DFT results

| compound | system | theory | remark | core-level Zn 2p binding-energy shift (relative to its element's mean in the defect-free film) [eV] |
|---|---|---|---|---|
| low-density a-InGaZnO4 (ρ = 5.53 g/cm³) | Zn atom (with a share of the trapped electrons; neighbours O at 1.97 and 2.07 Å; H at 1.93 Å; nearest metal In at 2.64 Å; 1.93 Å from the defect) at an O vacancy holding one H (charge -1; as H on metal; the missing O was bonded to 1 Ga and 2 Zn; nearest metals Ga at 1.8 Å, Zn at 2.1 Å, Zn at 2.6 Å, In at 2.9 Å and Ga at 3.1 Å) | r2SCAN ΔSCF | not checked against measurements; a learned potential made the glass; the structure isn't a minimum in HSE06; it may ionize in a larger cell; metals trap two of the electrons, and in HSE06 such forms are almost never as stable as charge +1; includes a lasting rearrangement of the glass; without the cell's charged background, about 0.2 eV higher per unit of positive charge | 0.16 |